{"formula": "ThSi2-type BaGe2", "xc": "HSEsol", "density of states within about 0.2 eV of the Fermi level [states/eV per atom]": 0.252}
{"formula": "Rh6CuNiAl4 intermetallic", "sg": "I4/mmm", "case": "biaxially strained by +2.4% in the (001) plane, cell otherwise fixed", "xc": "DFT (PBEsol)", "density of states within about 0.4 eV of the Fermi level [states/eV per atom]": 0.733, "spin polarisation near the Fermi level [%]": -24.33, "largest spin moment on one atom [μB]": 0.826, "mean in-plane stress, positive in tension [GPa]": 10.16}